crystal & space group & case & functional & ionization potential [eV] \\
\hline
NaICl$_2$ & P6$_3$/mmc, hexagonal & (10$\bar{1}$0) slab, 7.6 Å film & hybrid DFT (HSE06) & 6.88 \\
CoTeBr & C2/m, monoclinic & two-dimensional (2D) nanosheet, 1 layer & DFT (r2SCAN) & 5.60 \\